Simulation summary

1. CaRhP₂O₇ (Imma): DFT (r2SCAN) number of electrons in occupied 4d states per Rh atom 7.6, normalized first moment of the occupied Rh 4d projected density of states about EF -1.90 eV, number of electrons in occupied 3p states per P atom 1.1, normalized first moment of the occupied P 3p projected density of states about EF -7.02 eV, number of electrons in occupied 2p states per O atom 5.0, normalized first moment of the occupied O 2p projected density of states about EF -4.69 eV